Computed values

LDA gives a (110)-oriented surface of orthorhombic Ni5Si2 in Cccm, no. 66 (10.0 Å thick film) a work function φ of 4.95 eV. LDA gives a (11-20)-oriented surface of hexagonal SrZnSi in P63/mmc, no. 194 (6.4 Å thick film) a work function φ of 3.85 eV. PBEsol gives a (100)-oriented surface of tetragonal LaMnTiGe2 in I-4m2, no. 119 (8.1 Å thick film) (remark: doubtful) a work function φ of 3.90 eV. WC predicts that a (10-10)-oriented surface of hexagonal Ti3Co2Cu3 in P-62m, no. 189 (16.8 Å thick film) has a work function φ of 3.62 eV. PBEsol gives a (010)-oriented surface of orthorhombic samarium oxyfluoride (SmOF) in Pnma, no. 62 (5.6 Å thick film) a work function φ of 3.82 eV. r2SCAN+SOC gives the (10-10) surface of Ba2LaAg6 in P6/mmm (7.2 Å film) a work function φ of 2.85 eV. BEEF-vdW predicts that a (001)-oriented surface of orthorhombic CoPd2Ni5 in Immm, no. 71 (22.5 Å thick film) has a work function φ of 4.88 eV. r²SCAN gives a (110)-oriented surface of CsCl-type TmAu in Pm-3m, no. 221 (7.5 Å thick film) (remark: doubtful) a work function φ of 3.12 eV. HSE06 gives Nb substituting for W (6-fold site) in a sheet of WSTe (1 in 12) a work function φ of 5.09 eV. HSE06 predicts that the (010) surface of CaRhZn in Pnma (4.4 Å film) has a work function φ of 3.13 eV. GAM predicts that a two-dimensional structure of CrMnSe4 has a work function φ of 5.44 eV. SOGGA gives a (10-10)-oriented surface of hexagonal Hf6AuAs2 in P-62m, no. 189 (6.4 Å thick film) a work function φ of 3.91 eV.